First-principles data

Task: estimate the r2SCAN+rVV10 result for a surface O atom (bonded to 3 Zr, and to Si of the adsorbate; 0.8 Å below the adsorbate-free surface's top heavy atom) beside reacted SiHCl3 (split into Cl2HSi (on O and Zr) and Cl (on Zr)) on hydroxylated monoclinic ZrO2(-111), with 4.5 bridging OH per nm² (coverage 0.75 per nm²) (remark: other products may be lower).
Answer: shortest bond length O-Zr 2.28 Å, longest bond length O-Zr 2.39 Å and bond length O-Si (to the adsorbate) 1.77 Å